At the DFT-r2SCAN level, the 197Au Mössbauer parameters of Au$_2$Pt$_3$Ba (P6/mmm) shows a quadrupole splitting (Au) of -3.41 mm/s, a field gradient Vzz (Au) of -32.2 ×10²¹ V/m² and a field gradient's asymmetry (Au) of 0.00.